Computed values

Crystal; Symmetry; Case; experiment; Functional; Ionization potential (IP) [eV]
AlSbO4; I41md; (100) surface; -; r2SCAN; 8.0
alpha-quartz SiO2(01-11) surface; P3_221; -; SiO2 (amorphous): ionisation energy 9.4 eV; r²SCAN+rVV10; 8.3
K2HfI6(0001) surface; P-3; -; -; rev-vdW-DF2; 6.2
BaB4N4Te; P21/m; (001) surface; -; r²SCAN+rVV10; 3.5
SrZnO2(101) surface; Pnma; -; -; r²SCAN+rVV10; 4.3
Li2ThN2(0001) surface; P-3m1; -; -; r2SCAN; 2.6
Cs2YbI2F2; I4/mmm; (001) surface; -; r²SCAN+rVV10; 2.9
LiAgO2(110) surface; I4_122; -; -; r²SCAN+rVV10; 5.8
PaO2F(0001) surface; P-3m1; -; -; PBE; 8.4
CdSb2O6(100) surface; P4_2/mnm; -; -; r²SCAN+rVV10; 8.3
MoSi2N4; P63/mmc; (0001) surface; -; r²SCAN+rVV10; 5.4
KYS2(0001) surface; R-3m; -; -; r2SCAN; 2.1
CsTl2F3(100) surface; P2_1/m; -; -; r²SCAN+rVV10; 5.6
LiTlO2; R-3m; (10-14) surface; -; r²SCAN+rVV10; 5.7
CdUO4; Cmmm; (100) surface; -; r²SCAN+rVV10; 7.1
Cs3LuAs2(100) surface; Pccm; -; -; r²SCAN+rVV10; 1.7